With B3LYP-D4/C-PCM, we obtain for TS1 (Sc(OH)F(H2O)-NHSc(OH)2(H2O) + HCl, Sc–N cleavage, ScN cluster model, aq.) (3 further explicit waters, etchant at 1 mol/L, its parts already together, a path on which the metal first binds the new group; at this point: Sc-Cl forms) a Sc-N bond distance (bond to the leaving group) of 2.145 Å, an unsigned wavenumber of the imaginary mode of 80 1/cm, a r(Sc–Cl, forming) of 3.178 Å and a bond angle between the attacking and departing groups of 74 °.
Calculations on the transition state of the gas-phase silylation Sc(Me-amd)Cp2 + SiH4 → Sc(SiH3)Cp2 + HMe-amd (singlet path; HMe-amd: N,N'-dimethylacetamidine, Me-amd: N,N'-dimethylacetamidinate) with ωB97X-D3(BJ) yield a Sc···N separation in the bond undergoing cleavage of 2.21 Å, a Mayer bond order for the Sc-N bond being cleaved of 0.77, a H···Si separation in the bond undergoing cleavage of 1.78 Å, a Mayer bond order for the H-Si bond being cleaved of 0.40, a length of the developing scandium–silicon bond of 2.91 Å and a Sc–Si Mayer bond order (forming bond) of 0.52.
Calculations on the gas-phase ligand exchange Sc(N(CH3)2)3 + Si2H6 → ScH(N(CH3)2)2 + CH3N(CH3)SiH2SiH3 with ωB97X-D3(BJ) yield a reacting Sc-N bond length in reactant 1 of 2.00 Å, a Sc-N Mayer BO (reacting bond, reactant 1) of 0.88, a Hirshfeld partial charge on the Sc atom of the first reactant of 0.68 e, a length of the reacting Si–H bond in the second reactant of 1.49 Å, a MBO of the reacting Si–H bond in reactant 2 of 0.95 and a reaction-site Si charge in the second reactant from Hirshfeld population analysis of 0.2 e.